compound & space group & case & theory & result \\
\hline
lithium ytterbium bismuth antimonide (Li$_5$Yb$_2$BiSb$_2$) & I4mm & U: 5, valence: 2 & r2SCAN+U, with Yb²⁺ and U = 5 eV & highest filled 4f level in r2SCAN+U -1.0 eV \\
samarium lead carbide (Sm$_3$PbC) & Pm$\bar{3}$m & U: 5, valence: 3 & r2SCAN+U, with Sm³⁺ and U = 5 eV & highest filled 4f level in r2SCAN+U -5.5 eV; bottom of the unoccupied 4f states (r2SCAN+U) 0.2 eV \\
cesium europium zinc oxide (CsEuZnO$_3$) & Cmcm & U: 5, valence: 3 & r2SCAN+U, with Eu³⁺ and U = 5 eV & highest filled 4f level in r2SCAN+U -3.6 eV; bottom of the unoccupied 4f states (r2SCAN+U) 2.2 eV \\
NaYbSi2O6 & C2/c & U: 5, valence: 3 & r2SCAN+U, with Yb³⁺ and U = 5 eV & highest filled 4f level in r2SCAN+U -2.3 eV; bottom of the unoccupied 4f states (r2SCAN+U) 3.6 eV \\
KEuAlNbO$_6$ & P1 & U: 5, valence: 3 & r2SCAN+U, with Eu³⁺ and U = 5 eV & highest filled 4f level in r2SCAN+U -4.9 eV; bottom of the unoccupied 4f states (r2SCAN+U) 0.8 eV \\
cerium gallium boride (Ce$_2$GaB$_9$) & Cmmm & U: 5, valence: 3 & r2SCAN+U, with Ce³⁺ and U = 5 eV & highest filled 4f level in r2SCAN+U -3.7 eV; bottom of the unoccupied 4f states (r2SCAN+U) 1.9 eV \\
quadruple perovskite CeCu3Mn4O12 & - & U: 5, valence: 3 & r2SCAN+U, with Ce³⁺ and U = 5 eV & highest filled 4f level in r2SCAN+U -0.8 eV; bottom of the unoccupied 4f states (r2SCAN+U) 5.1 eV \\
LiEu$_2$SbO$_6$ & R3 & U: 5, valence: 3 & r2SCAN+U, with Eu³⁺ and U = 5 eV & highest filled 4f level in r2SCAN+U -3.7 eV; bottom of the unoccupied 4f states (r2SCAN+U) 2.0 eV \\
Eu2Ti2O7 & C2/m & U: 5, valence: 3 & r2SCAN+U, with Eu³⁺ and U = 5 eV & highest filled 4f level in r2SCAN+U -3.5 eV; bottom of the unoccupied 4f states (r2SCAN+U) 2.4 eV \\